Simulation summary

Q: What does DFT (LDA) give for In3GaP4 (space group Amm2)?
A: The electron effective mass m* is 0.04 m_e.